Calculated properties

MgCd3Se2Te2 (Cmmm) | LDA | ΔEf -0.47 eV atom⁻¹
Pb2CdSnTe4 (Cccm) | PET-OMat-S (machine-learned potential) | ΔEf -0.35 eV atom⁻¹
tetragonal Ru2RhNiAl4 (P4mm) | LDA (remark: doubtful) | DOS near EF (about ±0.2 eV) 0.487 states/eV per atom
tetragonal YFe2GeP (I4mm), [110] axis strained uniaxially by +1.2% | GGA-PBEsol | DOS near EF (about ±0.2 eV) 0.565 states/eV per atom | energy relative to the unstrained structure 1.615 meV per atom | applied uniaxial stress (σ > 0 for tension) 3.157 GPa
beta-AgAlO2 | HSE | calculated minimum vertical band gap 2.652 eV | median of the energy distribution of optical transitions 10.03 eV
tetragonal WMo8 (I4/mmm) | PET-OMat-S (machine-learned potential) | bulk elastic modulus 252 GPa
triclinic Mn3Fe6Ni4Pt2 (P-1) | PET-OMat-S (machine-learned potential) (remark: without LO-TO splitting) | highest phonon wavenumber at q = 0 (without LO–TO splitting) 256 1/cm
monoclinic CsUO3Br (P21/m), uniaxial [010] strain of +3%, laterally clamped | DD-r2SCANH | calculated energy band gap 4.95 eV